Computed values

- BaPtV2O8 [P-3]: r2SCAN shortest V–O distance 1.65 angstrom, shortest Pt–O distance 1.98 angstrom, shortest Ba–O distance 2.94 angstrom
- Ba2NdCu3O6 [#123]: r2SCAN Néel temperature T_N with the 4f magnetic moments neglected 190 K, mean-field transition temperature T_MF without 4f moments 343 K, Weiss constant θ without 4f-electron moments -320 K, bandwidth of the spin-wave dispersion 414 meV, largest spin-wave velocity 120 km s⁻¹, spin-wave velocity along the slowest direction 10 km s⁻¹
- TlSrScBr6 [#163]: r²SCAN+rVV10 6s-projected electron count per Tl site in the occupied bands 2.0, occupied Tl 6s band centre relative to the VBM -3.39 eV, 6p-projected electron count per Tl site in the occupied bands 0.8, 3d-projected electron count per Sc site in the occupied bands 1.5, 4p-projected electron count per Br site in the occupied bands 5.5, occupied Br 4p band centre relative to the VBM -1.86 eV
- Sr3Pt7B2 [#166]: r2SCAN electronic DOS at the Fermi energy 0.18 per eV per atom
- CaLa6Mg5 [#65]: r2SCAN 5d-projected electron count per La site in the occupied bands 2.7, mean energy of the filled lanthanum 5d states measured from the Fermi level -0.99 eV, 4f-projected electron count per La site in the occupied bands 0.1, mean energy of the filled lanthanum 4f states measured from the Fermi level -0.57 eV
- Ti2MnIr2AgAl2 [#115]: r2SCAN imaginary dielectric function ε_2 (interband only) at 0.5 eV 31, imaginary dielectric function ε_2 (interband only) at 0.75 eV 29, imaginary dielectric function ε_2 (interband only) at 1 eV 17, imaginary dielectric function ε_2 (interband only) at 1.25 eV 19, imaginary dielectric function ε_2 (interband only) at 1.5 eV 20, imaginary dielectric function ε_2 (interband only) at 2 eV 21
- HfVO4 [I41md]: r²SCAN+U net spin moment 0.17 μ_B/atom
- CuAl [#63]: r2SCAN average Bader charge of Cu -1.51 e, average Bader charge of Al 1.51 e
- Y3Ir [#62]: r2SCAN electronic DOS at the Fermi energy 0.98 per eV per atom
- La3Te2S2 [C2/m]: r²SCAN+rVV10 volume 34.4 Å^3/atom
- Al2(CN2)3 [#167]: r2SCAN splitting of the top two valence bands 0.00 eV
- Ca2Rh4PtSb3 [#115]: r2SCAN bandwidth of hyperbolic dispersion 0.00 eV, average interband ε₂ between 800 and 2500 nm 31
- Ba2AgSb2 [#12]: r²SCAN+rVV10 shortest Ag–Sb distance 2.74 angstrom, shortest Ba–Sb distance 3.50 angstrom
- WRh2Cu [#59]: r2SCAN volume 13.6 Å^3/atom
- Na3RuO5 [P3121]: r2SCAN principal component of the electric field gradient at the ruthenium site 25.5 ×10²¹ V/m², η_Q(Ru) 0.72, size of the Ru NMR quadrupolar coupling C_Q 284 MHz, max. NQR freq. (Ru) 78.6 MHz
- K3LiMn2Cl9 [#164]: r²SCAN+U theoretical VBM–CBM gap 0.00 eV
- TiNiIrGa [#216]: r2SCAN ΔH_f -0.70 eV/atom
- Ca2ZnAl3 [Cm]: r2SCAN product of resistivity and electron mean free path along the least favourable axis 25.7 ×10⁻¹⁶ Ω m²
- Ca2Co2SiC [#71]: r2SCAN imaginary dielectric function ε_2 (interband only) at 3 eV 8.2, imaginary dielectric function ε_2 (interband only) at 5 eV 4.3
- C3H3MnNaO6 [P213]: r²SCAN+U+rVV10 density of states effective mass for electrons 18 m_e, effective density of states in the conduction band at 300 K 1.9e+21 cm^-3, separation between the lowest conduction band and the next one of the same spin 0.00 eV, m*_DOS,h 22 m_e, N_V (300 K) 2.6e+21 cm^-3, ΔE to next VB (same spin) 0.00 eV
- Cs2GeSe4 [#12]: r²SCAN+rVV10 ⟨V_Bader⟩(Cs) 39.3 Å^3, ⟨V_Bader⟩(Ge) 15.9 Å^3, ⟨V_Bader⟩(Se) 38.0 Å^3
- MgIrIn [#131]: r2SCAN unscreened Drude ħω_p 6.30 eV, minimum unscreened plasma energy over polarizations 4.60 eV, lowest plasmon excitation energy 12.66 eV, quasi-static Q_LSPR (−ε_1/ε_2) at 633 nm 0.50, solar energy absorption of an opaque layer 40 %, visible light transmittance of a 10 nm film 59 %
- GeF2 [#62]: r²SCAN+rVV10 C44 10.8 GPa, C55 12.5 GPa, C66 17.1 GPa
- NaGdTiO4 [#129]: r2SCAN volume 12.5 Å^3/atom
- RbOsO4 [#88], 189Os Mössbauer effect: r2SCAN osmium isomer shift δ_IS (rel. to Ir-189 source) -2.67 mm/s
- YSc2NiCu2Al3 [#38]: r2SCAN size of the Cu NMR quadrupolar coupling C_Q 12.3 MHz, max. NQR freq. (Cu) 6.15 MHz
- Mg4PtAu [#123]: r2SCAN principal component of the electric field gradient at the magnesium site -0.50 ×10²¹ V/m², η_Q(Mg) 0.70, size of the Mg NMR quadrupolar coupling C_Q 2.41 MHz, max. NQR freq. (Mg) 0.669 MHz
- ZrPt2Cu [#123]: r2SCAN electronic density of states N(E_F) with SO coupling 0.25 per eV per atom, spin-orbit-corrected cohesive energy E_coh 5.76 eV/atom
- RhF3 [#167]: r2SCAN rate of change of the band gap with pressure 35.4 meV/GPa, theoretical change in band gap per unit volumetric strain -2.36 eV, theoretical volume deformation potential of the minimum direct band gap -3.14 eV, K 66.8 GPa
- HfNb6Mo2 [C2/m]: r2SCAN shear modulus G 39.0 GPa, Young's modulus E 109 GPa, ν 0.40, density ρ 9.61 g/cm³, K 179 GPa, elastic anisotropy (universal index) 2.1
- In2NpCl4F2 [#12]: r²SCAN+rVV10 N_V (300 K) 8.3e+19 cm^-3, ΔE to next VB (same spin) 0.03 eV, energy separation between the spin-up and spin-down valence-band maxima 0.05 eV
- BaPt2Bi2 [#11]: r²SCAN+rVV10 5p-projected electron count per Ba site in the occupied bands 6.0, mean energy of the filled barium 5p states measured from the Fermi level -13.70 eV, 5d-projected electron count per Pt site in the occupied bands 9.2, mean energy of the filled platinum 5d states measured from the Fermi level -3.11 eV, 6s-projected electron count per Bi site in the occupied bands 1.8, mean energy of the filled bismuth 6s states measured from the Fermi level -11.25 eV